With r2SCAN, we obtain for Tb4Al13 (Im-3m) a bulk modulus B of 77 GPa.

Calculations on Pb5Ir3O14 (R-3m) with r2SCAN yield a bulk modulus B of 135 GPa.